* V₅B₆ (Cmmm, orthorhombic), manganese-on-vanadium substitution (site 2 of 3), on 1 of 20 sublattice sites: DFT (PBEsol) DOS near EF (about ±0.4 eV) 0.413 states/eV per atom, spin polarisation near the Fermi level 2.06 %, net spin magnetization integrated over the cell 0.608 Bohr magnetons, maximum site-projected spin moment 0.498 Bohr magnetons
* OsTlOCl4, As substituting for O in a sheet, 1 in 4: DFT (PBEsol) workfunction 6.23 eV
* Sb6SeTe8 (C2/m): PET-OMat-S+D3(BJ) (machine-learned potential) (remark: without LO-TO splitting) highest-frequency Γ mode without LO–TO splitting 168 cm⁻¹
* SrCaRhGa, (112̄0) slab, approximately 11 Å thick, indexed in the ordered unit cell, with In on the outermost Ga sites: DFT (r2SCAN) computed electronic band gap 0.00 eV